Computed values

Q: What does DFT-HSE06 give for rhombohedral TiBaO3 (No. 148)?
A: The mass density is 5.397 g cm⁻³, the average nearest-neighbor distance is 2.039 Å, the unit cell dimension a is 5.421 Å, the cell length c is 16.92 Å and the mean bond length between the Ba site and its 6 nearest neighbours is 2.700 Å.
Experimentally, TiBaO3 (tetragonal, P4mm) has a density of 6.02 g/cm³ (calculated from crystal structure).